The (001) surface plane of monoclinic Ge1 O4 Ti1 (P2$_{1}$/c) (7.4 Å film) was studied in r2SCAN, where its E$_{surf}$ equals 1.41 J m-2. orthorhombic Ag1 Ba1 S2 Sc1 Se1 (Cmcm) was studied in r²SCAN+rVV10, where its atomic volume equals 23.6 Å³/atom.